At the HSE06 level, a substitutional Cu impurity at the B site in silver tetracyanoborate (P-43m) (substitution level 1/4) shows a mean distance from the doped site to its 4 nearest neighbours of 1.851 Å and a change in volume per atom of -1.370 %.
According to r2SCAN, Bi at the Hg position (Bi_Hg) in HgZn₃Te₄ (Pmn2₁) (1 out of 4) (remark: doubtful: the k-mesh, or the interpolation on it, may be too coarse) has a mean distance from the doped site to its 4 nearest neighbours of 3.090 Å.
According to r2SCAN, Re at the Ga position (Re_Ga) in chalcopyrite copper gallium sulfide (1 out of 8) (remark: doubtful: two programs disagree under PBEsol) has a mean distance from the doped site to its 4 nearest neighbours of 2.276 Å and a change in volume per atom of -0.057 %.
At the r2SCAN level, Fe substituting for Si (site 1 of 2) in keatite (SiO2) (P43212) (1 in 12) shows a mean distance from the doped site to its 4 nearest neighbours of 1.760 Å.
According to r2SCAN, Al at the Sn position (Al_Sn) in tin selenide (I4/m) (1 out of 12) has a mean distance from the doped site to its 4 nearest neighbours of 2.422 Å and a change in volume per atom of -3.673 %.
According to r2SCAN, Te at the Mg position (Te_Mg) (4-fold site) in hexagonal magnesium boron nitride (1 out of 18) (remark: doubtful: the result may have an error that comes from the set-up or the analysis) has a mean distance from the doped site to its 4 nearest neighbours of 2.466 Å.
According to r2SCAN, Ga at the Hg position (Ga_Hg) in MgCd₂HgSe₄ (I4̄2m) (1 out of 5) (remark: doubtful: the k-mesh, or the interpolation on it, may be too coarse) has a mean distance from the doped site to its 4 nearest neighbours of 2.525 Å and a change in volume per atom of -0.334 %.
At the PBEsol level, F at the O position (F_O) (site 4 of 6) in Ca₂AgTeO₆ (P1) (1 out of 18) (remark: doubtful: the result may have an error that comes from the set-up or the analysis) shows a mean distance from the doped site to its 4 nearest neighbours of 2.376 Å.
According to PBEsol, Si at the Te position (Si_Te) in tellurium dioxide (P2₁2₁2₁) (1 out of 8) has a mean distance from the doped site to its 4 nearest neighbours of 1.644 Å and a change in volume per atom of 4.583 %.
According to r2SCAN+D3(BJ), Si at the N position (Si_N) in AgH₄WNS₄ (I4̄) (1 out of 4) has a mean distance from the doped site to its 4 nearest neighbours of 1.473 Å and a change in volume per atom of 3.148 %.
At the r2SCAN level, C at the Si position (C_Si) (site 2 of 3) in TiSi₃O₈ (P3) (1 out of 9) shows a mean distance from the doped site to its 4 nearest neighbours of 1.384 Å and a change in volume per atom of -12.99 %.
According to r2SCAN, C at the N position (C_N) in tetragonal H₆PNO₄ (1 out of 4) has a mean distance from the doped site to its 4 nearest neighbours of 1.086 Å and a change in volume per atom of 8.320 %.
At the r2SCAN level, P at the As position (P_As) (site 1 of 3) in CuGe₃As₄ (Pmn2₁) (1 out of 16) shows a mean distance from the doped site to its 4 nearest neighbours of 2.341 Å and a change in volume per atom of -0.997 %.
According to HSE06, Ti at the W position (Ti_W) in bismuth tungstate (Aea2) (1 out of 4) has a mean distance from the doped site to its 4 nearest neighbours of 1.899 Å and a change in volume per atom of -0.497 %.
According to HSE06, O at the P position (O_P) (next to 3 Al and 1 In) in InAl₃P₂As₂ (Cm) (1 out of 8) (remark: doubtful: a label or description may not fit the structure that was computed) has a mean distance from the doped site to its 4 nearest neighbours of 2.230 Å.
According to r2SCAN, Sb at the Zn position (Sb_Zn) in BaSrZnAs₂ (Cmc2₁) (1 out of 6) (remark: doubtful: the result may have an error that comes from the set-up or the analysis) has a mean distance from the doped site to its 4 nearest neighbours of 2.942 Å.
According to r2SCAN, Ag at the Ge position (Ag_Ge) in BGO (bismuth germanate) (1 out of 6) has a mean distance from the doped site to its 4 nearest neighbours of 2.010 Å and a change in volume per atom of -1.413 %.
At the PBEsol level, F at the B position (F_B) in copper(I) tetracyanoborate (P4̄3m) (1 out of 4) (remark: doubtful: a label or description may not fit the structure that was computed) shows a mean distance from the doped site to its 4 nearest neighbours of 2.304 Å and a change in volume per atom of -0.518 %.
According to r2SCAN, V substituting for Sn in ZnSnSb2 (I-42d) (1 in 8) has a mean distance from the doped site to its 4 nearest neighbours of 2.686 Å and a change in volume per atom of -1.299 %.
According to r2SCAN+D3(BJ), Li at the Si position (Li_Si) in orthorhombic silicon disulfide (1 out of 12) (remark: doubtful: a label or description may not fit the structure that was computed) has a mean distance from the doped site to its 4 nearest neighbours of 2.483 Å.
According to HSE06, Si at the Li position (Si_Li) (4-fold site) in lithium oxide (Pnma) (1 out of 32) (remark: doubtful: the result may have an error that comes from the set-up or the analysis) has a mean distance from the doped site to its 4 nearest neighbours of 2.140 Å.
According to r2SCAN, I at the Te position (I_Te) (site 1 of 2) in LaYCu₂O₂Te₂ (P4mm) (1 out of 8) has a mean distance from the doped site to its 4 nearest neighbours of 3.487 Å and a change in volume per atom of 3.504 %.
According to PBEsol, Al at the Mn position (Al_Mn) in CsMnAs (P4/nmm) (1 out of 8) has a mean distance from the doped site to its 4 nearest neighbours of 2.518 Å.
At the PBEsol level, Si substituting for Cu in T′-La2CuO4 (I4/mmm) (1 in 5) shows a mean distance from the doped site to its 4 nearest neighbours of 1.637 Å and a change in volume per atom of 6.659 %.